First-principles data

* monoclinic (P21/c) HfO2 with Mg on 6.25% of the cation sites and compensating vacancies on 3.12% of the O sites, clamped to the polar phase's (111) plane at +2% biaxial strain, in its own lowest orientation, one quasi-random Hf30Mg2O62 cell: r2SCAN (remark: not checked against measurements) theoretical energy gap (counting any defect levels) 4.38 eV
* reaction of adsorbed NbBr with adsorbed H to give adsorbed Nb and adsorbed HBr on the Si-terminated (10-12) surface of NbSi2: harmonic transition-state theory on RPBE//rev-vdW-DF2 (remark: only an estimate, as no saddle converged) 200 °C forward rate constant per site at unit coverages, log10(k/s⁻¹) -12.4, 300 °C forward rate constant per site at unit coverages, log10(k/s⁻¹) -7.7, 400 °C forward rate constant per site at unit coverages, log10(k/s⁻¹) -4.3
* Y2Ir3Ge5 (Ibam), r2SCAN structure, axes c < a < b: PBEsol ballistic-limit conductance per cross-sectional area, current crossing the (111) plane 0.255 ×10¹⁵ S/m²
* clean (-111) surface of monoclinic HfO2, ordered monolayer of the thiol C11H25NS (R-SH → RS* + H*, R = 11-aminoundecyl, H* on a surface anion), 4.58 molecules/nm², 2 per cell: rev-vdW-DF2 (remark: not checked against measurements; protons moved, so the layer isn't quite the equation's product) reaction energy per molecule relative to the uncoated surface and gas-phase molecules (negative = favorable) -2.13 eV, area-normalised energy of reaction between the uncoated substrate and the vapour (negative when exothermic) -9.8 eV/nm²
* RuO2/Ru(0001) adsorption system: optB88-vdW//rev-vdW-DF2 (remark: the same calculation in rev-vdW-DF2 missed its lab check) adsorption energy (negative values indicate binding) -4.96 eV, reaction energy of formation from solid ruthenium, gaseous H2O and gaseous H2 0.81 eV
* t-HfO2 (space group P42/nmc) co-doped with 6.25% Al and 6.25% Y on cation sites plus 3.12% compensating V_O per O site, 0 GPa, Hf28Al2Y2O62 quasirandom supercell, single configuration: r2SCAN+rVV10 (remark: the tetragonal cell is distorted, and is tetragonal only on average) mean Z* of Al 3.13 e, mean Z* of Hf 5.15 e, mean Z* of Y 3.95 e, mean Z* of O -2.55 e
* gas-phase dissociative electron attachment e⁻ + c-C4H3F5 → C4H2F5 (SMILES FC1[CH]C(F)(F)C1(F)F) + H⁻, parent molecule: 1,1,2,2,3-pentafluorocyclobutane: PBE0-D3(BJ)//ωB97X-D3(BJ) (remark: not checked against measurements) thermochemical reaction threshold ΔE(0 K) 3.64 eV
* H/Si(001)-(2×1), H-covered everywhere but the reaction site, reaction Cl* + H* → HCl(g) (recombinative desorption) at neighbouring atoms of two dimers in one row (Si-Cl and Ge-H), slab model with a 2.36 nm² lateral cell: HSE06-D3(BJ)//r2SCAN+rVV10 (remark: not checked against measurements) reaction energy including product desorption 2.87 eV, ΔE_rxn (adsorbed products, before desorption) 2.63 eV, desorption energy of the volatile product 0.24 eV
* low-density a-InGaZnO4 (4.75 g/cm³) with interstitial O, site average, E_F at the conduction-band edge, referenced to ½O2: DD-PBE0 (remark: a learned potential made the glass; not checked against measurements, and a related check on crystals missed) ΔE_f (charge 0) 0.85 eV, ΔE_f (charge -2) -2.56 eV
* gaseous SiF3(SMe), name: trifluoro(methanethiolato)silane: PBE0-D3(BJ)//ωB97X-D3(BJ) (remark: not checked against measurements) IE_v 10.14 eV, adiabatic ionisation energy 9.67 eV, AEA to a weakly bound anionic complex of fragments 0.68 eV, VDE (anion optimizes to a loose complex of fragments) 4.23 eV
* Ge(100)-(2×1) surface made up of H–Ge–Ge–OH dimers with all OH groups on one side of the row, band of the C-C stretch of CH3 bonded to C (mixed with the N-C stretch of CH3 bonded to N; the higher in wavenumber of 2 such; one mode per cell) at the reacting site after the step O-H* + Hf(NEtMe)4 → O-Hf(NEtMe)3* + HNEtMe, computational cell 1.3 nm² in area: r2SCAN+rVV10 (remark: not checked against measurements; this method's intensities are noisy on Si and Ge, and weak ones by twofold or more; the product may have lower forms) infrared intensity I_⊥ (per cell, field perpendicular to the surface plane) 1.8 km/mol
* amorphous Al2O3 film surface with an areal OH density of 7.2/nm², reaction MoCl5 → MoCl5* (between the inhibitors) at a full inhibitor layer of bis(dimethylamino)dimethylsilane (bound by SiMe2(NMe2)2 + H* → SiC4H12N* + C2H7N; 1.8 per nm²), 1.11 nm² of surface per supercell: optB88-vdW//r2SCAN+rVV10 (remark: not checked against measurements; one patch of a glass that a learned potential made; the slab has a lower form; the top may be a constrained point on the way into the layer) E_TS − E(separated reactants) -0.63 eV, surface reaction barrier starting from the adsorbed state 0.21 eV
* aqueous oxidation of the Si-H bond of Si(BH3⁻)(SiH3)(OH)-H (a cluster model of silicon with boron) by HO2⁻, 1 M etchant, +3 explicit H2O, multi-step oxidation: B3LYP-D4/C-PCM (remark: this method missed its lab check; continuum solvation is poor at so high a charge) Gibbs free energy at 25 °C of the upper point relative to the lower point (points taken from the ωB97M-V barrier) 93.4 kJ mol⁻¹
* a-InGaZnO (In:Ga:Zn = 5:1:6), O atom (neighbours Zn at 1.96 Å (which has 4 O), Ga at 1.99 Å (3 O), Zn at 2.00 Å (4 O), Zn at 2.09 Å (4 O); 3.05 Å from the defect) at an O vacancy (charge 0; the missing O was bonded to 1 In, 1 Ga and 1 Zn; nearest metals Ga at 1.5 Å, Zn at 1.7 Å, In at 2.4 Å, Zn at 3.2 Å and In at 3.7 Å): LAK with a full core hole on r2SCAN geometries (remark: such values missed their lab check; a learned potential made the glass) chemical shift of the O K absorption edge onset vs. the same atom with the defect absent -0.45 eV, O K-edge absorption centroid shift relative to the same atom without the defect -0.09 eV
* orthorhombic Si2N2O (disilicon dinitride oxide) (Cmc2_1, No. 36), O-site vacancy adjacent to a C-for-N substitution, charge +2, spin 1/2, about C1 symmetry, nucleus: N with 3 Si at 1.71 to 1.74 Å, 2.84 Å from the atom with the most spin: DD-PBE0 on HSE06 geometries isotropic hyperfine parameter A_iso of ¹⁴N 6.62 MHz, axial part b of the ¹⁴N hyperfine interaction (A∥ = a_iso + 2b) 1.58 MHz, C_Q(¹⁴N) -2.17 MHz, atomic spin population (Voronoi partitioning) 0.028 electrons
* O-site N at the (011) head-to-tail 90° domain boundary in ferroelectric Pca21 HfO2, a twin that exchanges b and c, by the operation (a,c,b), charge -1, defect at (0.25, 0.75, 0.25) of the non-polar parent's cell, O site 3-fold in one domain and 4-fold in the other, one defect per 74 Å² of wall, wall moving with oxygen staying in its cation tetrahedron: HSE06 on r2SCAN+rVV10 geometries (remark: not checked against measurements; the periodic cell distorts the wall's potential step; the wall slides freely from some places; uncorrected for its images' field, which can attract the wall) overall energy barrier for the domain wall to pass the defect, easier direction 0.121 eV, overall DW propagation barrier across the defect site (harder direction) 0.565 eV
* (O2)_i in amorphous In–Ga–Zn–O (In:Ga:Zn = 3:1:2), at a void-edge site hosting molecular O2 (S = 1) at q = 0, neither O coordinated to a metal: HISS (remark: a learned potential made the glass; not checked against measurements, and a related check on crystals missed; one site in one model; includes a lasting rearrangement of the glass) effective U parameter (correlation energy) 1.13 eV
* C14 Laves phase LuOs2, J ⟂ [-12-10] within the (10-11) surface plane, single crystal, Fuchs-Sondheimer-type diffuse surfaces with p = 0: r2SCAN + a Boltzmann size-effect model (remark: not checked against measurements; its bulk resistivity comes from a calculation that missed its lab check; the mean free path is too short for Boltzmann transport to be reliable) resistivity at 295 K for a film thickness of 5 nm 72.5 μΩ·cm, resistivity at 295 K for a film thickness of 10 nm 67.3 μΩ·cm, resistivity at 295 K for a film thickness of 20 nm 64.9 μΩ·cm
* cubic C (carbon) (Fd-3m, No. 227), C interstitial adjacent to As at a substitutional site, charge 0, Cs symmetry, local vibrational mode: the 4th highest of 4 found about its light atoms: r2SCAN (remark: the defect's name may not fit its relaxed structure; the defect has a further local mode, which wasn't calculated) ω_harm 1442 cm^-1, harmonic wavenumber ν̃ with the defect's carbon-12 atom replaced by carbon-13 1428 cm^-1
* gaseous Zr(NMe2)2⁻, doublet, anion of: bis(dimethylamido)zirconium: ωB97X-D3(BJ) zero-point energy E_ZP 4.395 eV
* gaseous NHSiMe3, name: trimethylsilylaminyl radical: CCSD(T)//ωB97X-D3(BJ) (remark: not checked against measurements) IE_v 9.74 eV, adiabatic ionization potential with rearrangement of the cation 5.68 eV, E(neutral) − E(anion) with both at the neutral equilibrium geometry 1.44 eV, anion VDE 2.27 eV
* dissociative electron ionisation of an isolated NbF2Cl molecule into NbFCl⁺, atomic fluorine and 2 outgoing electrons: ωB97M-V//ωB97X-D3(BJ) (remark: not checked against measurements) thermochemical reaction threshold ΔE(0 K) 13.89 eV
* clean (110) facet of Mo, reaction ZnEt2 → ZnEt* + Et* (ZnEt2 = diethylzinc) at a full inhibitor layer of (dimethylamino)trimethylsilane (bound by SiMe3(NMe2) → SiC5H14N* + ½ H2; 2.0 per nm²), 1.54 nm² surface unit cell, gas-phase pressure of 10 Pa: transition-state theory on rev-vdW-DF2//r2SCAN+rVV10 (remark: not checked against measurements; a lower path may exist; from a constrained structure, not a true saddle; the inhibitors move aside, over an unknown barrier; the top may be a constrained point on the way into the layer; with estimated vibrations) log10(net TOF / s⁻¹) at 150 °C, without competing reactions -1.7, log10(net TOF / s⁻¹) at 250 °C, without competing reactions -1.5, log10(net TOF / s⁻¹) at 350 °C, without competing reactions -1.5
* CoAl (Pm-3m), Cl migration by the interstitial mechanism: r2SCAN (remark: not checked against measurements; run without spin, though r2SCAN would give the crystal moments; the small cell strains the interstitial, raising its energy; the small cell strains the saddle, raising its energy) activation barrier for 3D migration neglecting zero-point vibrational energy 0.31 eV, zero-point-corrected energy barrier to three-dimensional migration 0.29 eV
* homogeneous gas-phase protolytic reaction between WCl6 and HCOOH producing W(HCOO)Cl5 and HCl: transition-state theory with Eckart tunneling on CCSD(T)//ωB97X-D3(BJ) (remark: the same calculation in ωB97M-V missed its lab check on rates; part of the path wasn't followed, so the barrier may be higher; its basis overbinds saddles with such heavy atoms, so the barrier is probably too low) log₁₀ of the second-order rate constant (cm³ molecule⁻¹ s⁻¹) in the infinite-pressure limit at 100 °C -27.5, log₁₀ of the second-order rate constant (cm³ molecule⁻¹ s⁻¹) in the infinite-pressure limit at 200 °C -24.7, log₁₀ of the second-order rate constant (cm³ molecule⁻¹ s⁻¹) in the infinite-pressure limit at 300 °C -22.8, log₁₀ of the second-order rate constant (cm³ molecule⁻¹ s⁻¹) in the infinite-pressure limit at 400 °C -21.4
* hydroxylated β-Ga2O3(010) surface (5.8 terminal OH nm⁻², 5.8 bridging OH nm⁻²), reaction O-H* + ZnMe2 → O-ZnMe* + CH4 (first ligand exchange), slab model with a 1.37 nm² lateral cell: HSE06-D3(BJ)//r2SCAN+rVV10 (remark: not checked against measurements) E_ads before reaction (negative = bound) -0.74 eV, reaction energy from separated reactants to separated products -1.95 eV, reaction energy from separated reactants to adsorbed products, before desorption -2.10 eV, desorption energy of the volatile product 0.15 eV
* one added water molecule (whole or as two hydroxyls) in amorphous Ga-Zn oxide (Ga:Zn = 5:1), at a site beside a void where it rests at charge 0 as two hydroxyls, with O bonded to Ga at 1.97 Å, Ga at 2.08 Å, Ga at 2.11 Å, and O bonded to Ga at 1.86 Å, Ga at 2.15 Å, Fermi level at the conduction band minimum, against water vapour: HSE06 (relaxed in HSE06) (remark: a learned potential made the glass; not checked against measurements, and a related check on crystals missed; without dispersion; one site in one model) ΔE_f (charge 0) -0.16 eV
* tetragonal Al3Hf (I4/mmm, No. 139), Al-on-Hf antisite defect, D0_22 structure: r2SCAN + dilute-defect thermodynamics with r2SCAN vibrations (remark: not checked against measurements) base-10 logarithm of the equilibrium number of defects per lattice site at 400 °C in the stoichiometric compound -15.8, log10 of the equilibrium defect concentration per lattice site at 400 °C with 0.2 at.% excess Al -2.7, log10 of the equilibrium defect concentration per lattice site at 400 °C with 0.2 at.% excess Hf -21.1
* gas-phase dissociation InF3(PMe3)⁻ → InF2(PMe3) + F⁻: ωB97M-V//ωB97X-D3(BJ) (remark: not checked against measurements) energy of dissociation at 0 K 2.56 eV
* reaction [MoOF3(OH)(H2O)](aq) ⇌ [MoO2F3(H2O)]⁻(aq) + H⁺(aq): ωB97M-V/SMD//B3LYP-D4 with 12 explicit outer waters plus a DLPNO-CCSD(T) correction found without them (remark: the same calculation in ωB97M-V/SMD missed its lab check; the method's mean absolute error on like measurements is 1.9 log units; a species often fell apart among outer waters) acidity constant pK_a at 25 °C -12.3
* NF3 on the bare CoSi2(111) surface, terminated by a complete Si-Co-Si trilayer, non-dissociative adsorption, θ = 0.91 nm⁻²: r2SCAN+rVV10 (remark: not checked against measurements; at best metastable, as a reacted form is lower in r2SCAN+rVV10) E_ads (negative for stable adsorption) -0.17 eV
* gas-phase reaction GeCl3(dmae) → GeCl3 + dmae, dmae: 2-dimethylaminoethoxo: a collision-limit estimate on PBE0-D3(BJ) (remark: not checked against measurements) log10(k∞,max/s⁻¹) at 200 °C -16.2, log10(k∞,max/s⁻¹) at 300 °C -9.7, log10(k∞,max/s⁻¹) at 400 °C -5.1